Computed values

According to r2SCAN+rVV10, AsClF2 (Ama2) has an electron effective mass of 0.96 m_0.
According to r2SCAN+rVV10, FrBiCl14 (No. 1) has a m*_DOS,h of 7.4 m_0, a valence band effective density of states N_v at 300 K of 5e+20 cm^-3 and an energy separation between the two highest valence bands of 0.03 eV.